AlNbO4(001) surface (No. 13) (film thickness 4.9 Å) was studied in DFT (r2SCAN), where its surface formation energy equals 1.35 J/m².
The (0001) surface of Mg2In7 (P-31m) (7.3 Å film) was studied in WC (remark: doubtful: it includes the strain energy of another functional's geometry), where its surface formation energy equals 0.61 J/m².
Within hybrid DFT (HSE06), RbAuS2(100) surface (No. 63) (film thickness 8.5 Å) is found to have a surface formation energy of 0.17 J/m².
Within r2SCAN+rVV10+SOC, InSn2(001) surface (No. 139) (film thickness 7.4 Å) is found to have a surface formation energy of 0.53 J/m².
Within DFT (r2SCAN), Fe2Ge(110) surface (No. 139) (film thickness 10.8 Å) is found to have a surface formation energy of 1.00 J/m².
Within DFT (r2SCAN), the (001) surface of Mn3P (Cmcm) (3.4 Å film) (remark: not the ground state) is found to have a surface formation energy of 1.24 J/m².
The (100) surface of HfTiNi2 (P21/m) (14.2 Å film) was studied in hybrid DFT (HSE06) (remark: doubtful: it includes the strain energy of another functional's geometry), where its surface formation energy equals 1.80 J/m².
Li2O(001) surface (No. 136) (film thickness 13.8 Å) was studied in rigid-ion Morse (force field), where its surface formation energy equals 1.04 J/m².
Na2HgSnSe4(100) surface (No. 82) (film thickness 6.7 Å) was studied in TM (remark: doubtful: it includes the strain energy of another functional's geometry), where its surface formation energy equals 0.25 J/m².
GaAlSSe2(010) surface (No. 9) (film thickness 11.5 Å) was studied in hybrid DFT (HSE06), where its surface formation energy equals 0.33 J/m².
Within hybrid DFT (HSE06), the (110) surface of Ag4CuZn5 (P4/mmm) (6.3 Å film) (remark: doubtful: it includes the strain energy of another functional's geometry) is found to have a surface formation energy of 1.01 J/m².
Within DFT-PBEsol, BaCaCdPAs(010) surface (No. 36) (film thickness 8.6 Å) is found to have a surface formation energy of 0.73 J/m².
The (100) surface of HfGeO4 (I41/amd) (10.0 Å film) was studied in MACE-MPA-0 (machine-learned potential), where its surface formation energy equals 0.75 J/m².
Within HISS, Co(0001) surface (No. 191) (film thickness 3.2 Å) (remark: doubtful: it includes the strain energy of another functional's geometry) is found to have a surface formation energy of 1.09 J/m². In experiments on Co (Fm-3m), the mean surface energy is 2.282 J/m² (high temperature, near melting point).
Within hybrid DFT (HSE06), the (100) surface of MgZn3O4 (I4/mmm) (8.5 Å film) is found to have a surface formation energy of 0.76 J/m².
Within DFT-PBEsol, the (11-20) surface of ScVO3 (R-3) (10.3 Å film) is found to have a surface formation energy of 1.39 J/m².
Within BEEF-vdW, ZrTi4Ir(100) surface (No. 12) (film thickness 16.1 Å) (remark: doubtful: it includes the strain energy of another functional's geometry) is found to have a surface formation energy of 2.37 J/m².
Mg2ZrRh(110) surface (No. 99) (film thickness 6.9 Å) was studied in rMS-RPBEl (remark: doubtful: it includes the strain energy of another functional's geometry), where its surface formation energy equals 1.19 J/m².
Within hybrid DFT (HSE06), LaPd5Al2(100) surface (No. 139) (film thickness 4.2 Å) (remark: doubtful: it includes the strain energy of another functional's geometry) is found to have a surface formation energy of 1.33 J/m².
Within DFT (r2SCAN), TiW2NbO8(010) surface (No. 35) (film thickness 3.4 Å) is found to have a surface formation energy of 1.30 J/m².
CuInO3(11-20) surface (No. 160) (film thickness 8.5 Å) was studied in MACE-MPA-0 (machine-learned potential) (remark: doubtful: the cells may differ in a second way, such as a distortion that only some of them made, so their differences needn't come from the stated change), where its surface formation energy equals 0.71 J/m².
Within DFT (r2SCAN), La3RhAg2In3(10-10) surface (No. 189) (film thickness 13.0 Å) is found to have a surface formation energy of 0.85 J/m².
MnAu6Ag2(001) surface (No. 12) (film thickness 16.4 Å) was studied in PET-OMat-S (machine-learned potential), where its surface formation energy equals 0.93 J/m².
Within DFT-PBEsol, Co2ZnAl3(110) surface (No. 123) (film thickness 8.1 Å) is found to have a surface formation energy of 1.69 J/m².